Calculated properties

We ran r2SCAN meta-GGA on an O atom (bonded to 2 Ga and 1 Zn; 2.81 Å from the defect) at interstitial H (charge -1; as a hydroxyl; nearest metals Zn at 2.5 Å, Ga at 2.7 Å, Zn at 2.7 Å, In at 2.8 Å and Zn at 2.8 Å) in a-InGaZnO4 (remark: such values missed their lab check; a learned potential made the glass; metals trap two of the electrons, and in HSE06 such forms are almost never as stable as charge +1; includes a lasting rearrangement of the glass) and found that its ¹⁷O quadrupolar coupling constant C_Q is 5.51 MHz and its EFG asymmetry parameter η is 0.59.